Calculated properties

* rhombohedral Sb [R-3m], neutral N interstitial, under -2% of biaxial strain in the (0001) plane, 32-atom cell: DFT (PBE) density of states within about 0.4 eV of the Fermi level 0.302 states/eV per atom
* Ge3ZnO4 [Cmmm]: DFT (PBE) density of states within about 0.4 eV of the Fermi level 0.065 states/eV per atom
* monoclinic Al₅Co₄Ti₃ [Pm]: r2SCAN meta-GGA density of states within about 0.4 eV of the Fermi level 0.677 states/eV per atom
* rhombohedral ordered Hf₀.₂Ti₀.₈N [R3̄m], S atom occupying a N lattice site (site 3 of 3), 5% S doping: DFT (PBEsol) density of states within about 0.4 eV of the Fermi level 0.396 states/eV per atom